DFT results

GGA-PBE run on Zr2SSe3, two-dimensional crystal finished: electron affinity = 5.21 eV